crystal & case & theory & remark & result \\
\hline
surface-hydroxylated anatase TiO2(001) (4.7 OH_t/nm²) & N atom (bonded to 2 C and Hf; one of 2 alike) of intact adsorbed HfCp(NMe2)3, coverage 0.78 per nm² & r2SCAN ΔSCF on r2SCAN+rVV10 geometries & its lab check passed, but had no case like this; the real surface's full reconstruction is left out; at best metastable, as a reacted form is lower & core-level N 1s binding energy (from the vacuum level of the adsorbate-free surface, calibrated to one measured line) 402.94 eV \\
bare Cu(111) slab & N atom (in a molecule with no bond to the surface; bonded to 3 C) of intact adsorbed NEt3, coverage 1.14 per nm² & r2SCAN ΔSCF on r2SCAN+rVV10 geometries & its lab check passed, but had no case like this; a charge-transfer final state, so the main line may lie higher & core-level N 1s binding energy (from the Fermi level, calibrated to one measured line) 398.91 eV \\
amorphous Al2O3 with 7.2 OH per nm² & N atom (in C16H41HfN4; bonded to 2 C and Hf; one of 3 alike) of reacted Hf(NEt2)4 (turned into C16H41HfN4 (with H from the slab, on O)), coverage 0.45 per nm² & HSE06 ΔSCF on r2SCAN+rVV10 geometries & its lab check passed, but had no case like this; one small patch, and a learned potential made the glass; the surface is metastable, as it has a lower form; other products may be lower & core-level N 1s binding energy (from the vacuum level of the adsorbate-free surface, calibrated to one measured line) 402.29 eV \\
clean (10-10)-oriented AlN surface & surface N atom (bonded to 3 Al, and to B of the adsorbate; 0.1 Å below the adsorbate-free surface's top heavy atom) beside intact adsorbed BF3, coverage 1.08 per nm² & r2SCAN ΔSCF on r2SCAN+rVV10 geometries & its lab check passed, but had no case like this; at best metastable, as a reacted form is lower; a bond of the surface opens & core-level N 1s binding energy (from the vacuum level of the adsorbate-free surface, calibrated to one measured line) 401.92 eV; core-level N 1s binding-energy shift (relative to the substrate's own line) 0.81 eV; initial-state part of the N 1s shift (relative to the substrate's own line) 0.42 eV; final-state (screening) part of the N 1s shift (relative to the substrate's own line) 0.39 eV \\
bare Al(111) slab & N atom (bonded to 2 C and Ti; one of 2 alike) of intact adsorbed Ti(NMe2)4, coverage 0.91 per nm² & r2SCAN ΔSCF on r2SCAN+rVV10 geometries & its lab check passed, but had no case like this; partly dissociated, with a bond stretched by over 18%; the hole is probably overscreened in this small cell & core-level N 1s binding energy (from the Fermi level, calibrated to one measured line) 398.36 eV \\
hydroxylated monoclinic ZrO2 (001) facet with 7.5 μ-OH groups per nm² & N atom (in C7H11HfN; bonded to 2 C and Hf, and to Zr of the surface) of the adsorbed product of the step O-H* + O-Hf(C5H5)(NMe2)2* → (O)2Hf(C5H5)(NMe2)* + HNMe2 (earlier: HfCp(NMe2)3 binds at O-H and loses NMe2 as HNMe2), coverage 0.93 per nm² & r2SCAN ΔSCF on r2SCAN+rVV10 geometries & its lab check passed, but had no case like this; the product may have lower forms & core-level N 1s binding energy (from the vacuum level of the adsorbate-free surface, calibrated to one measured line) 402.84 eV \\
structurally distorted (100)-oriented cubic TaN with a bare surface & surface N atom (bonded to 4 Ta, and to Si of the adsorbate; 0.3 Å above the adsorbate-free surface's top heavy atom) beside intact adsorbed Si2Cl6, coverage 0.65 per nm² & r2SCAN ΔSCF on r2SCAN+rVV10 geometries & its lab check passed, but had no case like this; the thin slab distorts; the surface is metastable, as it has a lower form; partly dissociated, with a bond stretched by over 18%; the slab is probably too thin, so it may be 0.4 eV off & core-level N 1s binding energy (from the Fermi level, calibrated to one measured line) 397.94 eV; core-level N 1s binding-energy shift (relative to the substrate's own line) -0.48 eV; initial-state part of the N 1s shift (relative to the substrate's own line) -0.77 eV; final-state (screening) part of the N 1s shift (relative to the substrate's own line) 0.29 eV \\
p(2×1)-O/Mo(110) (0.5 ML, threefold hollow) & N atom (in C8H21N2Si; bonded to H, C and Si; donating an H bond to O) of reacted SiH2(NHtBu)2 (split into C8H21N2Si (on O) and H (on Mo)), coverage 0.55 per nm² & RPBE ΔSCF on r2SCAN+rVV10 geometries & its lab check passed, but had no case like this; other products may be lower & core-level N 1s binding energy (from the Fermi level, calibrated to one measured line) 398.59 eV \\
Si(100)-(2×1) with one OH and one H coadsorbed on each dimer in a non-alternating arrangement along the row & N atom (in C12H31MoN4; bonded to C and Mo; one of 2 alike) of reacted Mo(NtBu)2(NMe2)2 (turned into C12H31MoN4 (with H from the slab, on O)), coverage 0.42 per nm² & HSE06 ΔSCF on r2SCAN+rVV10 geometries & its lab check passed, but had no case like this; the surface is metastable, as it has a lower form; other products may be lower; less sure, as electrons probably drifted into a level that the hole pulls down & core-level N 1s binding energy (from the vacuum level of the adsorbate-free surface, calibrated to one measured line) 401.81 eV \\
bare β-Si3N4(0001) & surface N atom (bonded to 2 Si, and to C of the adsorbate; 0.3 Å below the adsorbate-free surface's top heavy atom; one of 2 alike) beside intact adsorbed Mo(CO)6, coverage 0.67 per nm² & HSE06 ΔSCF on r2SCAN+rVV10 geometries & its lab check passed, but had no case like this; the surface is metastable, as it has a lower form; at best metastable, as a reacted form is lower & core-level N 1s binding energy (from the vacuum level of the adsorbate-free surface, calibrated to one measured line) 403.99 eV; core-level N 1s binding-energy shift (relative to the substrate's own line) 1.34 eV \\
hydroxylated monoclinic HfO2 (001) facet with 7.6 μ-OH groups per nm² & N atom (bonded to 2 H and C, and to Hf of the surface; donating an H bond to O) of intact adsorbed aniline, coverage 0.95 per nm² & PBEsol ΔSCF on r2SCAN+rVV10 geometries & its lab check passed, but had no case like this & core-level N 1s binding energy (from the vacuum level of the adsorbate-free surface, calibrated to one measured line) 404.91 eV \\
hexagonal La2O3(0001) hydroxylated to 10.0 OH groups/nm² & N atom (in C4H12N2Zr; bonded to 2 C and Zr; one of 2 alike) of the adsorbed product of the step O-H* + O-Zr(NMe2)3* → (O)2Zr(NMe2)2* + HNMe2 (earlier: Zr(NMe2)4 binds at O-H and loses NMe2 as HNMe2), coverage 0.83 per nm² & r2SCAN ΔSCF on r2SCAN+rVV10 geometries & its lab check passed, but had no case like this; one of several forms of this termination; the surface is metastable, as it has a lower form; the product may have lower forms; a little less sure, as it converged slowly & core-level N 1s binding energy (from the vacuum level of the adsorbate-free surface, calibrated to one measured line) 400.90 eV \\
clean (100)-oriented TiN surface & surface N atom (bonded to 5 Ti, and to C of the adsorbate; 0.3 Å below the adsorbate-free surface's top heavy atom) beside reacted CF (split into C (on N and Ti) and F (on Ti)), coverage 0.86 per nm² & r2SCAN ΔSCF on r2SCAN+rVV10 geometries & its lab check passed, but had no case like this; other products may be lower & core-level N 1s binding energy (from the Fermi level, calibrated to one measured line) 398.54 eV; core-level N 1s binding-energy shift (relative to the substrate's own line) 1.32 eV; initial-state part of the N 1s shift (relative to the substrate's own line) 0.96 eV; final-state (screening) part of the N 1s shift (relative to the substrate's own line) 0.36 eV \\
Ge(100)-p(2×2) (clean, buckled dimers) & N atom (in C2H6N; bonded to 2 C, and to Ge of the surface) of reacted Sn(NMe2)4 (split into C6H18N3Sn (on Ge) and C2H6N (on Ge)), coverage 0.78 per nm² & r2SCAN ΔSCF on r2SCAN+rVV10 geometries & its lab check passed, but had no case like this; other products may be lower & core-level N 1s binding energy (from the vacuum level of the adsorbate-free surface, calibrated to one measured line) 402.65 eV \\
Si0.5Ge0.5(100)-(2×1), with one Cl on each dimer atom & N atom (bonded to 2 C and Hf; one of 3 alike) of intact adsorbed Hf(NMe2)4, coverage 0.82 per nm² & HSE06 ΔSCF on r2SCAN+rVV10 geometries & its lab check passed, but had no case like this; one random arrangement of the alloy; at best metastable, as a reacted form is lower & core-level N 1s binding energy (from the vacuum level of the adsorbate-free surface, calibrated to one measured line) 403.19 eV \\
bare NiSi(010), in the setting Pnma, whose b is the shortest axis & N atom (in C8H24N4Ta; bonded to 2 C and Ta, and to Ni of the surface) of reacted Ta(NMe2)5 (split into C8H24N4Ta (on Ni and Si) and C2H6N (on Ni and Si)), coverage 0.44 per nm² & r2SCAN ΔSCF on r2SCAN+rVV10 geometries & its lab check passed, but had no case like this; the thin slab distorts; the surface is metastable, as it has a lower form; other products may be lower & core-level N 1s binding energy (from the Fermi level, calibrated to one measured line) 399.26 eV \\
bare GaAs(110) & N atom (in H3N2; bonded to H and N, and to Ga of the surface) of the adsorbed product of the step N2H4 → NHNH2* + H* (N2H4 dissociates at a bond to H), coverage 0.74 per nm² & HSE06 ΔSCF on r2SCAN+rVV10 geometries & its lab check passed, but had no case like this; the product may have lower forms & core-level N 1s binding energy (from the vacuum level of the adsorbate-free surface, calibrated to one measured line) 403.30 eV \\
bare C54-phase TiSi2(001) & N atom (bonded to 2 C and Sn; one of 2 alike) of intact adsorbed Sn(NMe2)4, coverage 0.64 per nm² & r2SCAN ΔSCF on r2SCAN+rVV10 geometries & its lab check passed, but had no case like this; the thin slab distorts; the surface is metastable, as it has a lower form; partly dissociated, with a bond stretched by over 18%; at best metastable, as a reacted form is lower & core-level N 1s binding energy (from the Fermi level, calibrated to one measured line) 397.81 eV \\
clean (10-10)-oriented GaN surface & surface N atom (bonded to 3 Ga, and to Si of the adsorbate; 0.2 Å above the adsorbate-free surface's top heavy atom) beside reacted SiHCl3 (split into Cl2HSi (on Ga and N) and Cl (on Ga)), coverage 1.01 per nm² & HSE06 ΔSCF on r2SCAN+rVV10 geometries & its lab check passed, but had no case like this; other products may be lower & core-level N 1s binding energy (from the vacuum level of the adsorbate-free surface, calibrated to one measured line) 402.72 eV; core-level N 1s binding-energy shift (relative to the substrate's own line) 0.93 eV \\
amorphous Ta2O5 with 4.7 OH per nm² & N atom (in C6H17HfN2O; bonded to 2 C and Hf; one of 2 alike) of the adsorbed product of the step O-Hf(NEtMe)3* + H2O → O-Hf(NEtMe)2(OH)* + HNEtMe (earlier: Hf(NEtMe)4 binds at O-H and loses NEtMe as HNEtMe), coverage 0.79 per nm² & r2SCAN ΔSCF on r2SCAN+rVV10 geometries & its lab check passed, but had no case like this; one small patch, and a learned potential made the glass; the surface is metastable, as it has a lower form; the product may have lower forms & core-level N 1s binding energy (from the vacuum level of the adsorbate-free surface, calibrated to one measured line) 402.07 eV \\
hydroxylated (0001) slab of wurtzite ZnO (bridging OH: 5.6 nm⁻²) & N atom (in C5H13InNO; bonded to 3 C) of the adsorbed product of the step O-InMe(dmp)* + H2O → O-In(OH)(dmp)* + CH4 (earlier: InMe2(dmp) binds at O-H and loses Me as CH4; dmp = 3-dimethylaminopropyl), coverage 0.92 per nm² & r2SCAN ΔSCF on r2SCAN+rVV10 geometries & its lab check passed, but had no case like this; the slab has an unscreened polarization field; the slab's own field lowers the top's lines by roughly 0.2 eV against the substrate's; the product may have lower forms & core-level N 1s binding energy (from the vacuum level of the adsorbate-free surface, calibrated to one measured line) 403.15 eV \\